Calculated properties

| formula | space group | theory | result |
|---|---|---|---|
| Ru<sub>2</sub>CuAl | P4/mmm | PBEsol | bulk modulus B<sub>0</sub> 233 GPa |
| In<sub>2</sub>SnAs | P6<sub>3</sub>/mmc | PBEsol | volume per atom 25.2 A^3/atom |